First-principles data

We ran DFT-r2SCAN on AlN (F-43m, #216) (fully relaxed (111)[-1-12] shear deformation) (remark: on a k-mesh that may miss the band edges) and found that its computed band-gap energy under 17.5% shear deformation is 3.11 eV.